First-principles data

## aqueous-phase oxidation of the Ge-H bond in the Ge(GeH3)3-H cluster model of Ge by the ClO⁻ anion, oxidation by a one-step mechanism, 1 mol dm⁻³ etchant, 3 explicit water molecules added
r2SCAN-D4/SMD//B3LYP-D4 results
remark: this method missed its lab check; B3LYP-D4 and ωB97M-V disagree, so the saddle may be misplaced; only the oxidant's O transfer was searched, and its Cl transfer may be much faster; ωB97M-V's barriers for Ge and SiGe are far above those from measured etch rates
ΔG‡(25 °C, largest rise from reactants or any earlier minimum): 58.5 kJ mol⁻¹
log10 k (Eyring, per bond, k in s⁻¹, 25 °C, 1 M etchant): 2.5

## Hf–O bond cleavage by HCl in the hafnium silicate cluster model HfF3-OSi(OH)3 in aqueous solution, route starting with metal binding of the new group, in 1 M pre-associated etchant with 3 extra explicit solvent waters
ωB97M-V/SMD//B3LYP-D4 results
remark: this method missed its lab check; the metal has fewer neighbors than in many solids, so may react far more easily than its film; the metal may hold too few waters; ωB97M-V's barriers on metals are below measured ones; forms with a further bridge, which can be much lower, were left out
ΔG‡(25 °C, largest rise from reactants or any earlier minimum): 39.1 kJ mol⁻¹
log10 of the Eyring rate constant per bond (s⁻¹) at 25 °C and 1 M preassociated etchant: 5.9

## aqueous cleavage of the Hf-O bond of Hf(OH)3-OHf(OH)3 (a cluster model of HfO2) by oxalic acid, plus 3 explicit H2O, etchant conc. 1 M, route beginning with attachment of the incoming group to the metal
ωB97M-V/SMD//B3LYP-D4 results
remark: this method missed its lab check; the metal has fewer neighbors than in many solids, so may react far more easily than its film; the metal may hold too few waters; ωB97M-V's barriers on metals are below measured ones; forms with a further bridge, which can be much lower, were left out
ΔG‡(25 °C, largest rise from reactants or any earlier minimum, incl. off-path): 53.4 kJ mol⁻¹
log10 k (Eyring, per bond, k in s⁻¹, 25 °C, 1 M etchant): 3.4

## Si etch reaction in which OH⁻(aq) accompanied by N(CH3)4⁺(aq) cleaves the Si-Si bond of the model cluster SiH(SiH3)(OH)-SiH3, reactants plus 3 explicit H2O, preformed etchant complex conc. 1 M, associative mechanism
r2SCAN-D4/SMD//B3LYP-D4 results
remark: this method missed its lab check
ΔG‡(25 °C, largest rise from reactants or any earlier minimum): 55.4 kJ mol⁻¹
log10 of the Eyring rate constant per bond (s⁻¹) at 25 °C and 1 M preassociated etchant: 3.1

## aqueous SiH2(GeH3)-GeH3 + OH⁻ reaction (Si–Ge cleavage, SiGe cluster model), explicit solvation by 6 further H2O, 1 mol dm⁻³ etchant, by an associative mechanism
ωB97M-V/SMD//B3LYP-D4 results
remark: this method missed its lab check; ωB97M-V's barriers for Ge and SiGe are far above those from measured etch rates
ΔG‡(25 °C, largest rise from reactants or any earlier minimum): 54.6 kJ mol⁻¹
log10 k (Eyring, per bond, k in s⁻¹, 25 °C, 1 M etchant): 3.2
log k_2 (Eyring, per bond, k_2 in M⁻¹ s⁻¹, 25 °C, infinite dilution): 3.2

## aqueous cleavage of the Si-O bond of Si(OH)3-OSi(CH3)3 (a cluster model of a silylated oxide or low-k film) by HF with H3O⁺, reactants plus 3 explicit H2O, preformed etchant complex conc. 1 M, associative mechanism
r2SCAN-D4/SMD//B3LYP-D4 results
remark: this method missed its lab check
ΔG‡(25 °C, largest rise from reactants or any earlier minimum): 61.0 kJ mol⁻¹
log10 of the Eyring rate constant per bond (s⁻¹) at 25 °C and 1 M preassociated etchant: 2.1

## the aqueous cleavage of the Ge-Si bond of GeH2-Si on an edge of a ten-atom cage cut from silicon and capped with H, as on a (100) face, with Si elsewhere (a cluster model of SiGe) by F⁻, 3 further explicit waters, etchant at 1 mol/L, an alternative to the lowest path found, direct path with no adduct
r2SCAN-D4/SMD//B3LYP-D4 results
remark: this method missed its lab check; rough, as a constrained structure stands in for a saddle; ωB97M-V's barriers for Ge and SiGe are far above those from measured etch rates
ΔG‡(25 °C, largest rise from reactants or any earlier minimum): 155.0 kJ mol⁻¹

## Si–Si bond rupture in aqueous medium with OH⁻ as the etching species (silicon represented by the cluster Si(OH)3–SiH2SiH3), explicit solvation by 3 further H2O, 1 mol dm⁻³ etchant, by an associative mechanism
PBE0-D3(BJ)/SMD//B3LYP-D4 results
remark: this method missed its lab check
ΔG‡(25 °C, largest rise from reactants or any earlier minimum): 55.4 kJ mol⁻¹
log10 k (Eyring, per bond, k in s⁻¹, 25 °C, 1 M etchant): 3.1

## H3O⁺-assisted cleavage of the Si–O bond by HF in water for the SiH(GeH3)2-OH cluster model of SiGe, microsolvated by 3 additional waters, 1 M etchant with its components preassociated, direct no-adduct channel other than the lowest identified
LC-ωPBE-D3(BJ)/SMD//B3LYP-D4 results
remark: this method missed its lab check
ΔG‡(25 °C, largest rise from reactants or any earlier minimum): 44.9 kJ mol⁻¹

## Si(SiH3)2F-H cluster (silicon model) with its Si-H bond oxidized by H2O2 and HCl in aqueous solution, stepwise oxidation by 1 molar preassociated etchant with 3 added explicit waters
DLPNO-CCSD(T)/CBS//B3LYP-D4 plus ωB97M-V/SMD solvation results
remark: this method missed its lab check
ΔG‡(25 °C, largest rise from reactants or any earlier minimum): 114.8 kJ mol⁻¹
log10 of the Eyring rate constant per bond (s⁻¹) at 25 °C and 1 M preassociated etchant: -7.3

## H3PO4-assisted hydrolysis of the Ge–Ge bond in the germanium cluster model GeH(GeH3)2-GeH3 in aqueous solution, 3 explicit H2O added, c(etchant) = 1 mol/L, alternative path other than the lowest found, dissociative
r2SCAN-D4/SMD//B3LYP-D4 results
remark: this method missed its lab check; rough, as a constrained structure stands in for a saddle; ωB97M-V's barriers for Ge and SiGe are far above those from measured etch rates
ΔG‡(25 °C, largest rise from reactants or any earlier minimum): 174.2 kJ mol⁻¹

## wet-etch step in which HCl in water breaks the Zr-O bond of the ZrO2 cluster model Zr(OH)2F-OZr(OH)3, route starting with metal binding of the new group, in 1 M pre-associated etchant with 3 extra explicit solvent waters
LC-ωPBE-D3(BJ)/SMD//B3LYP-D4 results
remark: this method missed its lab check; the metal has fewer neighbors than in many solids, so may react far more easily than its film; the metal may hold too few waters; ωB97M-V's barriers on metals are below measured ones; forms with a further bridge, which can be much lower, were left out
ΔG‡(25 °C, largest rise from reactants or any earlier minimum, incl. off-path): 52.8 kJ mol⁻¹

## the aqueous cleavage of the Ta-O bond of TaO(OH)2-OTaO(OH)2 (a cluster model of Ta2O5) by HF2⁻, 3 further explicit waters, etchant at 1 mol/L, a path on which the metal first binds the new group
ωB97M-V/SMD//B3LYP-D4 results
remark: this method missed its lab check; the metal has fewer neighbors than in many solids, so may react far more easily than its film; the metal may hold too few waters; ωB97M-V's barriers on metals are below measured ones; forms with a further bridge, which can be much lower, were left out
ΔG‡(25 °C, largest rise from reactants or any earlier minimum): 68.8 kJ mol⁻¹
log10 k (Eyring, per bond, k in s⁻¹, 25 °C, 1 M etchant): 0.7

## OH⁻/N(CH3)4⁺ attack on the Si–N bond of Si(OSiH3)3–NHSiH3 (SiON cluster model) in water, reactants plus 3 explicit H2O, preformed etchant complex conc. 1 M, associative mechanism
PBE0-D3(BJ)/SMD//B3LYP-D4 results
remark: this method missed its lab check; ωB97M-V's Si-N barriers are far below those from measured etch rates
ΔG‡(25 °C, largest rise from reactants or any earlier minimum): 44.7 kJ mol⁻¹
log10 of the Eyring rate constant per bond (s⁻¹) at 25 °C and 1 M preassociated etchant: 5.0

## the aqueous oxidation of the Ge-Si bond of Ge(OH)3-SiH3 (a cluster model of SiGe) by H2O2 with HF, 3 further explicit waters, etchant at 1 mol/L, its parts already together, multistep oxidation
PBE0-D3(BJ)/SMD//B3LYP-D4 results
remark: this method missed its lab check; ωB97M-V's barriers for Ge and SiGe are far above those from measured etch rates
ΔG‡(25 °C, largest rise from reactants or any earlier minimum): 68.4 kJ mol⁻¹
log10 of the Eyring rate constant per bond (s⁻¹) at 25 °C and 1 M preassociated etchant: 0.8

## aqueous Si–Ge hydrolysis (cluster: SiH2(OH)-GeH3, model for: SiGe, reagent: H2O, assisting species: NH3), explicit solvation by 3 further H2O, 1 mol dm⁻³ etchant, direct mechanism involving no adduct, as an alternative to the lowest route found
LC-ωPBE-D3(BJ)/SMD//B3LYP-D4 results
remark: this method missed its lab check; ωB97M-V's barriers for Ge and SiGe are far above those from measured etch rates
ΔG‡(25 °C, largest rise from reactants or any earlier minimum): 52.7 kJ mol⁻¹